Calculated properties

DFT-PBEsol run on HfZrPbSiO₈ (space group I4̄m2, #119) (remark: doubtful: the cell and its end members may not have kept one structure) finished: ΔE_mix vs. I4̄m2 Zr₂PbSiO₈ and I4̄m2 Hf₂PbSiO₈ = -1.492 meV per atom